Simulation summary

r²SCAN+rVV10 run on LiSb3O4I2 (space group Amm2), (011) surface finished: surface energy = 0.40 J/m²
r²SCAN run on Sr8LaZr7O24 (space group P-1), (001) surface finished: surface energy = 1.01 J/m²
r²SCAN run on molybdenum borocarbide (Mo2BC) (space group Cmcm, orthorhombic), (111) surface finished: surface energy = 1.87 J/m²
r²SCAN run on (110) MgBe2Te3 surface (space group Cmc21, orthorhombic) finished: surface energy = 0.33 J/m²
r²SCAN run on (112) LiCu7In8Te16 surface (space group I-4, tetragonal) finished: surface energy = 0.39 J/m²
r²SCAN run on TiNb2O7 (space group Cm), (001) surface finished: surface energy = 0.66 J/m²
r²SCAN run on (310) β-Mn-type Mo3Re2C surface finished: surface energy = 2.92 J/m²
r²SCAN run on (211) L12 Co3Pt surface finished: surface energy = 2.34 J/m²
r²SCAN run on Ca2AlNbO6 (space group P21/c), (11-3) surface finished: surface energy = 1.51 J/m²
r²SCAN run on (11-1) Cd2Si2Sb3P surface (space group C2, monoclinic) finished: surface energy = 0.53 J/m²
r²SCAN run on (001) Mg3Pd7As4 surface (space group C2/m, monoclinic) finished: surface energy = 0.68 J/m²
r²SCAN run on (11-20) Ca2Au6Sb surface (space group P-3, trigonal) finished: surface energy = 0.68 J/m²